Simulation summary

rock-salt TiN [Fm-3m], +1.5% uniaxial strain along [001]
functional: PET-OMAD-S (machine-learned potential)
total energy per atom referenced to zero strain: 3.407 meV per atom
uniaxial stress (tension positive): 7.593 GPa

LaYO3 [P-3m1], +1.6% biaxial strain in the (0001) plane, other dimensions held
functional: PET-OMAD-S (machine-learned potential)
total energy per atom referenced to zero strain: 19.66 meV per atom
mean in-plane normal stress in the tension-positive convention: 5.163 GPa

In2N5Sc2Y [Cm], (001) in-plane biaxial strain of -2%
functional: MACE-MPA-0 (machine-learned potential)
total energy per atom referenced to zero strain: 11.03 meV per atom
mean in-plane normal stress in the tension-positive convention: -7.137 GPa

Be12V [I4/mmm], (001) in-plane biaxial strain of +1%
functional: PET-OMat-S (machine-learned potential)
total energy per atom referenced to zero strain: 1.668 meV per atom
mean in-plane normal stress in the tension-positive convention: 3.181 GPa

In2O3 [R-3], +1.8% shear strain between [0001] and [11-20]
functional: BLYP+D3(BJ)
total energy per atom referenced to zero strain: 0.627 meV per atom
shear stress component: 0.796 GPa

SiO2 (silica) [P6322], ε_biax = +1.5% in the (11-20) plane, all other strains zero
functional: Tersoff (force field)
total energy per atom referenced to zero strain: 4.621 meV per atom
mean in-plane normal stress in the tension-positive convention: 2.961 GPa

TiO2-II [Pbcn], -0.5% uniaxial strain along [001]
functional: GFN1-xTB (tight binding)
total energy per atom referenced to zero strain: 0.151 meV per atom
uniaxial stress (tension positive): -1.074 GPa

AsBiF2N2 [C2/c], +4.5% [001]/[010] shear strain
functional: PET-MAD-S 1.6+D3(BJ) (machine-learned potential)
total energy per atom referenced to zero strain: 1.566 meV per atom
shear stress component: 0.683 GPa

ordered Mo0.25W0.75S2 [Imm2], (001) in-plane biaxial strain of +1.6%
functional: MACE-MPA-0+D3(BJ) (machine-learned potential)
total energy per atom referenced to zero strain: 4.825 meV per atom
mean in-plane normal stress in the tension-positive convention: 2.612 GPa

AgAu2Co [C2/m], +1.6% axial strain in the [100] direction
functional: EAM (force field)
total energy per atom referenced to zero strain: 1.515 meV per atom
uniaxial stress (tension positive): 1.909 GPa

Ti2W3 [Fmmm], (010) in-plane biaxial strain of -0.75%
functional: PET-MAD-S 1.6 (machine-learned potential)
total energy per atom referenced to zero strain: 1.572 meV per atom
mean in-plane normal stress in the tension-positive convention: -2.142 GPa

ordered Hf0.25Zr0.75O2 [Pmm2], +6.75% [100]/[010] shear strain
functional: DFT (PBE)
total energy per atom referenced to zero strain: 25.57 meV per atom
shear stress component: 10.53 GPa

N5Nb2TaZr2 [Imm2], +2% axial strain in the [100] direction
functional: DFT (PBE)
remark: doubtful
total energy per atom referenced to zero strain: 4.150 meV per atom

wurtzite cadmium telluride [P63mc], ε_biax = +1.6% in the (0001) plane, all other strains zero
functional: SevenNet-l3i5+D3(BJ) (machine-learned potential)
total energy per atom referenced to zero strain: 4.864 meV per atom
mean in-plane normal stress in the tension-positive convention: 1.351 GPa

Ba2LaTaO6 [C2/m], +1% biaxial strain in the (001) plane
functional: PET-OMAD-S (machine-learned potential)
total energy per atom referenced to zero strain: 1.405 meV per atom
mean in-plane normal stress in the tension-positive convention: 1.373 GPa

AsGa4P2Sb [Cm], (001) in-plane biaxial strain of -2.4%
functional: DFT (PBEsol)
total energy per atom referenced to zero strain: 11.74 meV per atom
mean in-plane normal stress in the tension-positive convention: -3.446 GPa

Mo3S5Se3W [Pm], +1% axial strain in the [010] direction
functional: PBE+D3(BJ)
total energy per atom referenced to zero strain: 1.098 meV per atom
uniaxial stress (tension positive): 1.933 GPa

LiIrAu [Imma], -3.6% uniaxial strain along [100], other dimensions held
functional: PET-OMat-S (machine-learned potential)
total energy per atom referenced to zero strain: 26.36 meV per atom
uniaxial stress (tension positive): -14.03 GPa

Co3NiSi8 [Pmmm], +3% axial strain in the [100] direction
functional: GFN1-xTB (tight binding)
total energy per atom referenced to zero strain: 4.773 meV per atom
uniaxial stress (tension positive): 3.876 GPa

ordered Hf0.5Zr0.5S2, 2D sheet, +2% in-plane uniaxial strain perpendicular to the shortest lattice vector
functional: PET-OMAD-S (machine-learned potential)
total energy per atom referenced to zero strain: 3.234 meV per atom
2D uniaxial stress σ (positive in tension): 1.361 N/m

ordered Mg0.5Zn0.5Te [P3m1], (0001) in-plane biaxial strain of +1%
functional: PBE+D3(BJ)
total energy per atom referenced to zero strain: 1.436 meV per atom
mean in-plane normal stress in the tension-positive convention: 0.761 GPa

antiperovskite Fe3NRh [Pm-3m], (001) in-plane biaxial strain of -1%
functional: MACE-MPA-0 (machine-learned potential)
total energy per atom referenced to zero strain: 1.827 meV per atom
mean in-plane normal stress in the tension-positive convention: -2.591 GPa

Pt2In3Al [Cmmm], -1.5% biaxial strain in the (001) plane
functional: PET-MAD-S 1.6 (machine-learned potential)
total energy per atom referenced to zero strain: 3.383 meV per atom
mean in-plane normal stress in the tension-positive convention: -1.840 GPa

ZrVSe2Te2, sheet, +0.8% biaxial strain in its plane
functional: PET-OMat-S (machine-learned potential)
total energy per atom referenced to zero strain: 0.893 meV per atom
average in-plane stress (tensile positive): 0.452 N/m